crystal, symmetry, functional, remark, excess enthalpy over a mechanical mixture of Fm-3m Rb2HfCl6 and Fm-3m Rb2HfI6 [meV atom⁻¹]
ClHfI5Rb2, I4mm, SevenNet-0 (machine-learned potential), doubtful: the cell and its end members may not have kept one structure, -3.301
Cl4HfI2Rb2, I4/mmm, r2SCAN+D3(BJ)-ATM, doubtful: it includes the strain energy of another functional's geometry, 14.77